Task: estimate the DFT (PBEsol) result for C7 Hf8 N1 Zr2 [No. 1] (short dopant–dopant distance).
Answer: DOS within ~0.4 eV of E$_{F}$ 0.298 states/eV per atom

Q: What does vdW-DF3-opt2 give for the neutral Rh vacancy in intermetallic La$_{4}$Rh$_{3}$ [No. 220] (28-site supercell, μ_Rh at the Rh-rich limit) (remark: doubtful: it includes the strain energy of another functional's geometry)?
A: The E$_{form}$ is 1.36 eV.

Task: estimate the LAK result for neutral Cd on the Te site (site 4 of 4) in Cd1 Se1 Te4 Zn4 [No. 8] (30-site supercell, all Δμ = 0 relative to the elemental phases) (remark: doubtful: it includes the strain energy of another functional's geometry).
Answer: E$_{form}$ 3.68 eV

Q: What does r2SCAN+rVV10 give for the intermetallic Pd$_{2}$NiAu(110) surface [No. 123] (7.9 Å thick film) (remark: doubtful: it includes the strain energy of another functional's geometry)?
A: The surface energy γ is 1.91 J/m2.

Task: estimate the EAM (force field) result for the intermetallic W$_{4}$Pt$_{5}$Cu(101) surface [No. 123] (10.8 Å thick film).
Answer: surface energy γ 2.46 J/m2

Task: estimate the r2SCAN meta-GGA result for a substitutional Pb impurity at the In site in intermetallic MgPd$_{3}$In$_{3}$ [No. 166] (substituted fraction x = 1/12).
Answer: unit cell dimension a 9.152 Å, lattice constant c 5.572 Å, avg. dopant–NN distance (6 neighbors) 2.864 Å and relative variation of the volume per atom 0.999 %

Task: estimate the HSE06 hybrid DFT result for intermetallic Fe$_{2}$Pd$_{2}$Ni$_{5}$ [No. 12].
Answer: cell volume per atom 12.6 Å³/atom

Q: What does TM give for the intermetallic Pd$_{3}$CuGa$_{2}$(110) surface [No. 123] (4.4 Å thick film)?
A: The DOS within ~0.2 eV of E$_{F}$ is 0.440 states/eV per atom.

Task: estimate the r2SCAN meta-GGA result for a neutral Rh vacancy in YRhBi2 [P4/nmm] (32-atom cell).
Answer: DOS within ~0.4 eV of E$_{F}$ 0.599 states/eV per atom

Task: estimate the r2SCAN meta-GGA result for the (110) surface of TiRu2Ni3Al4 [P4mm] (4.2 Å film).
Answer: work function 4.64 eV

Task: estimate the HSE06 hybrid DFT result for a (100) slab of gadolinium scandium silicide (GdScSi) [No. 139] (8.3 Å thick film).
Answer: magnetic moment per atom 2.67 μB per atom

Task: estimate the DD-RSH-CAM result for Sn substituting for Al (site 2 of 2) in KAlS2 [C2] (1 in 8).
Answer: calculated energy gap between occupied and unoccupied states 2.770 eV, total spin magnetic moment of the cell 1 Bohr magnetons and maximum site-projected spin moment 0.249 Bohr magnetons

Task: estimate the DFT (PBEsol) result for the (100) surface of Sr2CaAu [Pnma] (11.9 Å film).
Answer: work function 2.68 eV

Q: What does SevenNet-0 (machine-learned potential) give for a neutral O interstitial defect in Cd3 S2 Se1 [No. 71] (30-site supercell, all Δμ = 0 relative to the elemental phases)?
A: The E$_{form}$ is -0.64 eV.

Task: estimate the r2SCAN meta-GGA result for neutral Ga on the Li site (site 2 of 2) in lithium indium gallium telluride (Li$_{2}$InGaTe$_{4}$) [No. 82] (40-site supercell, all Δμ = 0 relative to the elemental phases).
Answer: E$_{form}$ 2.73 eV

Task: estimate the DFT (PBEsol) result for HfPtAl [P-62m] (remark: doubtful: the cells may differ in a second way, such as a distortion that only some of them made, so their differences needn't come from the stated change).
Answer: power reflection coefficient at 589 nm 58.57 %, index of refraction at 589 nm 3.865, imaginary refractive index (589 nm) 3.694, index of refraction at 193 nm 1.728 and imaginary refractive index (193 nm) 2.267

Q: What does MACE-MPA-0 (machine-learned potential) give for intermetallic SrYAu$_{2}$Al$_{2}$ [No. 31]?
A: The isotropic aggregate V$_{S}$ is 1.840 km s⁻¹ and the Θ$_{D}$ (elastic) is 217.3 K.

Task: estimate the r2SCAN meta-GGA result for neutral In on the Ge site in Cd1 Ge1 In2 O6 [No. 146] (40 atoms per supercell).
Answer: average outward breathing displacement of the defect's nearest neighbours 0.205 Å and largest displacement of a host atom 0.273 Å

Task: estimate the HSE06+D3(BJ) result for Hf3 S4 Se4 Ti1 [No. 164].
Answer: calculated largest energy gap near the Fermi level 0.453 eV and calculated energy gap between occupied and unoccupied states 0.453 eV

Q: What does HSE12 give for a substitutional Ru impurity at the Ag site in silver aluminum sulfide (AgAlS$_{2}$) [No. 156] (substituted fraction x = 1/9)?
A: The calculated energy gap between occupied and unoccupied states is 2.369 eV, the total spin magnetic moment of the cell is 3 Bohr magnetons and the maximum site-projected spin moment is 2.248 Bohr magnetons.

Task: estimate the r2SCAN+SOC result for scandium tin telluride (Sc$_{5}$SnTe$_{5}$) [No. 12].
Answer: DOS within ~0.4 eV of E$_{F}$ 0.309 states/eV per atom

Task: estimate the DFT (PBEsol) result for the (110) surface of Ti4CoZn3 [P4/mmm] (10.7 Å film).
Answer: magnetic moment per atom 0.22 μB per atom

Q: What does DFT (PBEsol) give for the intermetallic Sr$_{6}$ZnBi$_{2}$(10$\bar{1}$0) surface [No. 189] (7.6 Å thick film)?
A: The work function is 2.59 eV.

Task: estimate the r2SCAN meta-GGA result for As2 Ca3 Hg2 P2 [No. 8].
Answer: DOS within ~0.4 eV of E$_{F}$ 0.078 states/eV per atom and ΔH$_{mix}$ relative to Ca$_{3}$Hg$_{2}$As$_{4}$ (C2/m) and Ca$_{3}$Hg$_{2}$P$_{4}$ (C2/m) 7.903 meV atom⁻¹